DFT results

| Crystal | Space group | Theory | Remark | Highest phonon wavenumber at q = 0 (without LO–TO splitting) [cm^-1] |
|---|---|---|---|---|
| NbAl3 | Pm-3m | r2SCAN meta-GGA | without LO-TO splitting | 354 |